Computed values

Within HSE06-D3(BJ)//r2SCAN+rVV10, a neutral O atom on N's site in clean InN(0001)-2×2 with In adatoms (1.30 nm² cell) (remark: r2SCAN+rVV10 missed its lab check; the polar slab has an unscreened field) is found to have a segregation energy, 6th atomic layer → 2nd atomic layer (negative = favourable) of -0.97 eV and an E_seg(6→4), negative = favourable of -0.19 eV. Within RPBE-D3//r2SCAN+rVV10, SiH2(NEt2)2 adsorbed on Si(110), with one H on each top Si atom (molecularly adsorbed at 0.60 per nm²) (remark: not checked against measurements) is found to have an electronic adsorption energy ΔE_ads, exothermic negative of -0.53 eV. Within hybrid DFT (HSE06), a vacancy of O next to a vacancy of O in monoclinic HfO2 in P21/c (in its lowest form at each charge) (remark: the pair may not be bound; not checked against measurements) is found to have a ΔE_f (q = +4, E_F = E_VBM) at a hydrostatic volume change ΔV/V_0 = -1.5% of 106 meV, a ΔE_f (q = +4, E_F = E_VBM) at a hydrostatic volume change ΔV/V_0 = +1.5% of -179 meV, a change in defect formation energy at -2% biaxial strain in the (001) plane for charge state +4, with the Fermi level at the VBM of -373 meV, a change in defect formation energy at +2% biaxial strain in the (001) plane for charge state +4, with the Fermi level at the VBM of -127 meV, a change in defect formation energy at -1% strain under uniaxial stress along [100], charge state +4, Fermi level at the VBM of -70 meV and a change in defect formation energy at +1% strain under uniaxial stress along [100], charge state +4, Fermi level at the VBM of 45 meV. Within PBE0-D3(BJ)/SMD//B3LYP-D4, the aqueous cleavage of the Ta-N bond of TaO(OH)2-NHTaO(OH)2 (a cluster model of the oxidised surface of a nitride of Ta) by HO2⁻ (keeping its O-O bond) (3 further explicit waters, etchant at 1 mol/L, a path on which the metal first binds the new group) (remark: this method missed its lab check; includes the metal's uptake of water; the metal may hold too few waters; forms with a further bridge, which can be much lower, were left out) is found to have a free energy of the pre-reaction complex with respect to the isolated reactants at 25 °C of -139.3 kJ mol⁻¹, a Gibbs free energy of the first transition state (Ta-O bond formation and H transfer) relative to the separated reactants at 25 °C of -82.6 kJ mol⁻¹, a Gibbs free energy change from the separated reactants to the bond-intact intermediate bearing a new non-water ligand on the metal center at 25 °C of -148.3 kJ mol⁻¹, a ΔG‡(TS2) with respect to the separated reactants for Ta–N bond scission at 25 °C of -102.9 kJ mol⁻¹ and a Gibbs free energy of the product complex relative to the separated reactants at 25 °C of -162.9 kJ mol⁻¹.